Calculated properties

Compound; Space group; Case; Theory; Remark; Substitution energy [eV]
Ag2CdSiSe2Te2; Fmm2; Bi_Te center, 1/8 substitution; HSE06 hybrid DFT; doubtful: it includes the strain energy of another functional's geometry; 1.57